{"compound": "a single O adatom on bare ZrN(100)", "method": "r2SCAN+rVV10", "remark": "the program warned about an electronic state", "shortest distance to an Zr atom at the most stable adsorption site [Å]": 1.78, "adatom z coordinate at its ground-state site, with the clean surface's topmost atom at z = 0 [Å]": 2.23, "Bader charge in the ground-state adsorption site [e]": -1.13, "unsigned Hirshfeld spin moment of the adatom in its ground-state adsorption site [μ_B]": 0.00}